First-principles data

compound; space group; theory; remark; formation energy referenced to the P3m1 phases of BaGaBi and BaInBi [meV/atom]
Bi4Ga3InBa4; P3m1; DFT-HSE06; doubtful: it includes the strain energy of another functional's geometry; 3.823